Calculated properties

anatase TiO2 with 2 Al for Ti and 1 O vacancy in 16 formula units, one quasi-random cell, stress-free by PBEsol (remark: the same calculation in r2SCAN+rVV10 missed its lab check; these methods wrongly put other TiO2 phases below rutile) => energy relative to the rutile phase -13.5 meV per formula unit
ZrCl2 adsorbed on Si-terminated ZrSi2(021) (axes c < a < b) by optB88-vdW//rev-vdW-DF2 (remark: the same calculation in rev-vdW-DF2 missed its lab check) => formation energy (against Zr(s), HCl(g) and H2(g)) -4.57 eV
transition state of the gas-phase reaction CoCp(CO) + B(OH)(OSiH3)2 → CoH(OB(OSiH3)2)Cp(CO), singlet path; second reactant: a molecular model of boron's hydroxyl; surface modeled: silica by ωB97X-D3(BJ) => magnitude of the imaginary frequency 1195 cm-1, total Hirshfeld charge on the first reactant's atoms 0.17 e
gas-phase reaction Al(CH2CHCH2)(CH3)2 → AlH(CH3)2 + CH2CCH2 by RPBE//PBE0-D3(BJ) (remark: the same calculation in ωB97M-V missed its lab check) => reaction enthalpy at 298 K 136.2 kJ/mol
reaction Ir(MeCp)* + O* → Ir* + cyclo[C(CH3)(O)CHCHCHCH]* on Ir(211) by r2SCAN+rVV10//rev-vdW-DF2 (remark: this method puts whole depositions too far uphill) => reaction energy (each species adsorbed separately) 0.93 eV
bare TiN(100), reaction [C2H6N]* + RuCp2 → C5H5* + [C2H6N]Ru(C5H5) (RuCp2 = bis(cyclopentadienyl)ruthenium) at a full inhibitor layer of bis(dimethylamino)dimethylsilane (bound by SiMe2(NMe2)2 → SiC4H12N* + C2H6N*; 1.1 per nm²), 1.78 nm² cell, gas at 10 Pa by transition-state theory on r2SCAN+rVV10 (remark: not checked against measurements; a structure isn't fully relaxed; an upper limit; assumes that the by-product leaves freely; from a constrained structure, not a true saddle; its electronic state is in doubt; the final products' energy is unknown; with estimated vibrations) => log10 of the net rate per site in s⁻¹, ignoring competing reactions (150 °C) -34.4, log10 of the net rate per site in s⁻¹, ignoring competing reactions (250 °C) -27.8, log10 of the net rate per site in s⁻¹, ignoring competing reactions (350 °C) -23.2
interfacial Si dangling bond with two Si and one Ge neighbours at SiO2 on Si0.75Ge0.25(110) coherently strained to Si, 0.8 Å into the Si0.75Ge0.25 from interface 2, total charge 0, reaction: Si• + H2 → Si-H + H by r2SCAN+rVV10 (remark: one path at one site in one model; the released atom ends up bonded, not free; the same calculation in HSE06 missed its lab check) => forward barrier 0.97 eV, reverse barrier 0.31 eV, reaction energy (final less initial state) 0.66 eV
Si vacancy on the Ir/Si-terminated (010) surface of MnP-type IrSi, ideal cut by PBEsol + transition-state theory with r2SCAN vibrations (remark: the same calculation in r2SCAN missed its lab check on pure metals' adatoms; the perfect crystal would probably distort at 0 K; a lower path may exist; this ideal face wouldn't be stable in equilibrium; the crystal distorts easily, so it may depend on the cell) => log10 of the defect's own diffusion coefficient in cm²/s at 300 °C (along [100]) -13.4
gallium monoarsenide (GaAs), S-for-As substitution, charge +1 by r2SCAN => displacement of S from the lattice site 0.00 Å
amorphous multicomponent oxide with In, Ga and Zn cations in a mole ratio of 2:1:1, O atom (bonded to 1 In and 2 Ga; 2.84 Å from the defect) at an O vacancy holding one H (charge +1; as H on metal; the missing O was bonded to 3 In and 1 Zn; nearest metals In at 1.9 Å, In at 2.2 Å, In at 2.3 Å, Ga at 3.5 Å and Zn at 3.5 Å) by r2SCAN (remark: such values missed their lab check; a learned potential made the glass; includes a lasting rearrangement of the glass) => quadrupole coupling C_Q of ¹⁷O 4.92 MHz, field-gradient asymmetry η 0.29
amorphous multicomponent oxide with In, Ga and Zn cations in a mole ratio of 2:2:1, O atom (bonded to 2 In and 1 Ga; 3.99 Å from the defect) at interstitial H (charge -1; as H on metal; nearest metals Zn at 1.6 Å, In at 2.0 Å, In at 3.3 Å, Ga at 3.4 Å and In at 3.6 Å) by r2SCAN (remark: such values missed their lab check; a learned potential made the glass; usually not the lowest form at this charge; includes a lasting rearrangement of the glass; the sign means little, as η is near 1) => quadrupole coupling C_Q of ¹⁷O 3.83 MHz, field-gradient asymmetry η 0.96
reaction Cu(hfac)2* → Cu(hfac)* + hfac* on Al-terminated θ-CuAl2(001), hfac: hexafluoroacetylacetonate by rev-vdW-DF2 (remark: this method missed its lab check; it probably has a faster way to split) => activation barrier from the adsorbed reactant 0.36 eV, energy of the transition state relative to the gas-phase reactant -5.80 eV
atomic F adsorbed on fluorinated α-Al2O3(1-102), with 8.2 terminal F and 8.2 bridging F per nm², coverage 0.82 per nm² by r2SCAN+rVV10 (remark: not checked against measurements; the gap nearly closes, so it's sensitive to the cell and method; the clean slab may have lower forms; the surface is metastable, as it has a lower form; a bond of the surface opens) => adsorption energy (negative if bound) -2.39 eV, adsorption energy (against half a free F2 molecule) -1.52 eV
near-interface Ge dangling bond backed by three Ge, GeO2 on Ge(001), 1.5 Å into the Ge from interface 2, total charge 0, reaction: Ge• + HF → Ge-F + H by HSE06 + transition-state theory with a kT/h prefactor (remark: one path at one site in one model; the released atom ends up bonded, not free; more than one step, with one saddle converged; not checked against measurements) => log10 of the zero-point-corrected reverse rate per second (at 125 °C) 4.5, log10 of the zero-point-corrected reverse rate per second (at 400 °C) 8.2
2-ML-thick Ru film grown pseudomorphically on Rh(111) by r2SCAN+rVV10 (remark: the slab's magnetism may be an artefact; the added element's arrangement is assumed) => work function 5.01 eV
a-SiO2 with F coverage of 4.1 nm⁻², surface O atom (bonded to 2 Si; 2.7 Å below the surface's top heavy atom; one of 14 alike) by HSE06 ΔSCF on r2SCAN+rVV10 geometries (remark: its lab check passed, but had no case like this; one small patch, and a learned potential made the glass; the surface is metastable, as it has a lower form) => core-level O 1s binding energy (from the vacuum level, calibrated to one measured line) 538.80 eV, core-level O 1s binding-energy shift (relative to the substrate's own line) -0.01 eV
V_O in amorphous Ga-Zn-O (Ga:Zn = 1:5 at. ratio), 150-atom sample no. 5, Fermi level at the conduction band minimum, against ½O2 by r2SCAN (remark: a learned potential made the glass; not checked against measurements) => formation energy at the most stable site (charge +2) 2.74 eV, formation energy at the most stable site (charge 0) 3.03 eV
a-InZnO (In:Zn = 2:1), Zn atom (neighbours O at 1.85, 1.86 and 1.92 Å; nearest metal Zn at 3.07 Å; 2.48 Å from the defect) at an O vacancy (charge +1; the missing O was bonded to 1 In and 3 Zn; nearest metals Zn at 1.9 Å, Zn at 2.4 Å, In at 2.4 Å, Zn at 2.5 Å and In at 3.3 Å) by r2SCAN (remark: not checked against measurements; a learned potential made the glass; the isotropic part lacks core polarization; this form is never the stable one in HSE06) => isotropic ⁶⁷Zn hyperfine coupling 24.0 MHz, principal ⁶⁷Zn hyperfine value (smallest in size) 19.6 MHz, principal ⁶⁷Zn hyperfine value (middle in size) 20.1 MHz, principal ⁶⁷Zn hyperfine value (largest in size) 32.2 MHz
gas-phase electron-impact dissociative ionization SiH2F + e⁻ → F⁺ + SiH2 + 2e⁻ by ωB97M-V//ωB97X-D3(BJ) (remark: not checked against measurements) => thermochemical threshold energy at 0 K 22.68 eV
CoSi2 (space group Fm-3m), free-standing 0.61 nm thick (111) film, 6 atomic layers, both faces Si-terminated and cut 0.77 Å above the next Co layer, with 8.2 F atoms/nm² adsorbed in an ordered layer on the top face, 300 K, current along [10-1], by projection on atomic spheres by r2SCAN => share of the ballistic conductance (on the adsorbed F) 1.1 %, share of the ballistic conductance (layer 1 from the top, Si) 4.8 %, share of the ballistic conductance (layer 2 from the top, Co) 36.4 %, share of the ballistic conductance (layer 3 from the top, Si) 5.3 %, share of the ballistic conductance (layer 4 from the top, Si) 5.2 %, share of the ballistic conductance (layer 5 from the top, Co) 39.4 %
a free-standing (110) film of 6 cation layers cut from tetragonal (P42/nmc) Hf0.5Zr0.5O2, indexed on a 3.6 × 3.6 × 5.2 Å cell, Hf and Zr in alternate planes, at +3% biaxial strain, bare, held to its symmetry by r2SCAN+rVV10 (remark: not checked against measurements) => energy of the equally strained crystal that it was cut from relative to the bulk monoclinic (P21/c) phase without strain 169.0 meV per cation
isolated Tc⁰–Ru⁰ atom pair, lowest electronic state found, the interaction energy over the bare nuclei's repulsion by scalar-relativistic r2SCAN (remark: not checked against measurements; r2SCAN's free Tc atom has a configuration that isn't the lowest in CCSD(T)) => screening function (1 Å apart) 0.00665, screening function (1.1 Å apart) 0.00431, screening function (1.2 Å apart) 0.00274, screening function (1.3 Å apart) 0.00167, screening function (1.4 Å apart) 0.000954, screening function (1.5 Å apart) 0.000475
O-site vacancy in amorphous quaternary In–Ga–Zn–O, In:Ga:Zn = 10:1:1, 177-atom sample no. 2, Fermi level at the conduction band minimum, against ½O2 by HSE06 (relaxed in HSE06) (remark: a learned potential made the glass; not checked against measurements) => formation energy at the most stable site (charge +2) 1.18 eV, formation energy at the most stable site (charge 0) 2.45 eV
amorphous InGaZnO4 (cooled at 3 K/ps), O atom (bonded to 1 In, 1 Ga and 1 Zn; 2.47 Å from the defect) at interstitial H (charge -1; as H on metal; nearest metals Zn at 1.7 Å, In at 2.0 Å, Ga at 2.4 Å, Zn at 3.0 Å and Ga at 3.1 Å) by r2SCAN (remark: such values missed their lab check; a learned potential made the glass; usually not the lowest form at this charge) => quadrupole coupling C_Q of ¹⁷O 5.37 MHz, field-gradient asymmetry η 0.32
gaseous RuF3(NH2), name: amidotrifluororuthenium by binary-encounter-Bethe (BEB) theory on Hartree-Fock orbitals with an ωB97M-V threshold (remark: not checked against measurements; its ionization threshold is unsure; Hartree-Fock's electronic state may differ from DFT's; a ground state's spin is unsure) => total electron-impact ionization cross section at 100 eV 9.08 Å², total electron-impact ionization cross section at 200 eV 8.29 Å², total electron-impact ionization cross section at 500 eV 5.45 Å², total electron-impact ionization cross section at 1000 eV 3.46 Å²
decomposition of surface-bound SiBr3N(CH3)2 to surface-bound N(CH3)2 and SiBr3 on silicon-terminated NbSi2(10-12) by harmonic transition-state theory on RPBE//rev-vdW-DF2 (remark: the reactant is unbound in this method, so this means little) => log10 of the forward rate constant in s⁻¹ (200 °C) -1.0, log10 of the forward rate constant in s⁻¹ (300 °C) 1.5, log10 of the forward rate constant in s⁻¹ (400 °C) 3.2
superlattice of alternating rutile TiO2 and SiO2 layers in the (100) orientation, 2 and 2 cation planes in turn, stress-free, space group Pmn21, the ideal rutile cell's axes by r2SCAN+rVV10 (remark: this method missed its lab check; undoped rutile TiO2 comes out much too soft) => soft-mode frequency along a 300 cm-1, soft-mode frequency along b 271 cm-1, soft-mode frequency along c 152 cm-1, soft-mode share of the ionic permittivity along a 0.55, soft-mode share of the ionic permittivity along b 0.49, soft-mode share of the ionic permittivity along c 0.62
bare copper(111), reaction Hf(MeCp)2Me(OMe) → Hf(MeCp)2(OMe)* + Me* (Hf(MeCp)2Me(OMe) = methoxo(methyl)bis(methylcyclopentadienyl)hafnium) at a full inhibitor layer of butanethiol (bound by BuSH → C4H9S* + ½ H2; 6.1 per nm²), 1.48 nm² cell by optB88-vdW//r2SCAN+rVV10 (remark: not checked against measurements; a surface atom is drawn up, over an unknown barrier; from a constrained structure, not a true saddle) => transition-state energy (relative to the separated reactants) 2.11 eV, activation barrier (from the adsorbed state) 2.88 eV, shift of the transition-state energy by the inhibitor (inhibited less uninhibited surface, each at its best site) 2.51 eV
an isolated pair of neutral Ar and Lu atoms, lowest electronic state found by scalar-relativistic r2SCAN => energy of the next electron configuration found above the lowest (0.35 Å apart) 0.03 eV, energy of the next electron configuration found above the lowest (0.4 Å apart) 0.97 eV, energy of the next electron configuration found above the lowest (0.9 Å apart) 0.06 eV, energy of the next electron configuration found above the lowest (1 Å apart) 0.42 eV, energy of the next electron configuration found above the lowest (1.1 Å apart) 0.59 eV, energy of the next electron configuration found above the lowest (1.2 Å apart) 0.46 eV
Al(N(CH3)2)(C2H5)2(ads) on Al3Sc(111) terminated by a mixed Al/Sc layer by r2SCAN+rVV10//rev-vdW-DF2 (remark: the same calculation in rev-vdW-DF2 missed its lab check on binding energies) => harmonic free energy of adsorption at 10 Pa (200 °C) -0.43 eV, harmonic free energy of adsorption at 10 Pa (300 °C) -0.11 eV, harmonic free energy of adsorption at 10 Pa (400 °C) 0.20 eV
the gas-phase dissociative electron attachment e⁻ + Mo(MeCp)(CO)(NO) → Mo(MeCp)(NO)⁻ + CO by ωB97M-V//ωB97X-D3(BJ) (remark: not checked against measurements; far from the other functionals; the double hybrid and the other functionals disagree) => thermochemical threshold energy at 0 K 0.67 eV
the aqueous conversion of [Hf(HO2)2(OH)2(H2O)2] (distorted pentagonal bipyramidal, singlet, ligand bound by 2 O and 1 OH, protonated at O and coordinated O) to [Hf(HO2)2(OH)2(H2O)] (pentagonal bipyramidal, singlet, ligand bound by 2 O and 2 OH, protonated at coordinated O ×2), balanced by liquid water; ligand, in any protonation state: peroxide by r2SCAN-D4/SMD//B3LYP-D4 with no outer waters (remark: not checked against measurements) => standard Gibbs energy change at 25 °C -4.3 kJ/mol